Calculations on SrCl₂(110) covered by Zn₃Mo₂O₉(001) with r2SCAN+rVV10 yield a work of interfacial separation of 0.546 J m-2, a shortest nearest-neighbor distance across the interface of 2.26 Å and an interfacial dipole of 1.82 eV.

With r2SCAN+rVV10, we obtain for P-6m2 WC(10-10) on I41/amd Mo2N(001) a work of interfacial separation of 4.35 J m-2, a shortest nearest-neighbor distance across the interface of 2.00 Å and a work function of WC minus that of Mo₂N of 1.80 eV.

Calculations on Pnma TlAgTe(100) on I4122 CdAs2(100) with r2SCAN+rVV10 yield a work of interfacial separation of 0.838 J m-2, a shortest nearest-neighbor distance across the interface of 2.84 Å and an interfacial dipole of -0.383 eV.

Calculations on Cu(110) covered by ZrSiS(001), fit 3 with r2SCAN+rVV10 yield a work of interfacial separation of 1.56 J m-2, a shortest nearest-neighbor distance across the interface of 2.18 Å and a work function of ZrSiS minus that of Cu of 0.295 eV.

Calculations on hexagonal BN(0001) covered by AgCl(111) with r2SCAN+rVV10 yield a work of interfacial separation of 0.311 J m-2, a shortest nearest-neighbor distance across the interface of 2.95 Å and an interfacial dipole of 0.896 eV.

With r2SCAN+rVV10, we obtain for rhombohedral Al₂O₃(0001) covered by BaSiF₆(11-20) a work of interfacial separation of 0.874 J m-2, a shortest nearest-neighbor distance across the interface of 1.79 Å and an interfacial dipole of 1.06 eV.

With r2SCAN+rVV10, we obtain for P63/mmc AuSn(10-10) on P-6m2 WC(10-10), fit 2 a work of interfacial separation of 1.91 J m-2, a shortest nearest-neighbor distance across the interface of 2.17 Å and a work function of AuSn minus that of WC of -1.06 eV.

With r2SCAN+rVV10, we obtain for Mo(110) covered by LiGa(111), fit 3 a work of interfacial separation of 2.82 J m-2, a shortest nearest-neighbor distance across the interface of 2.54 Å and a work function of LiGa minus that of Mo of -1.58 eV.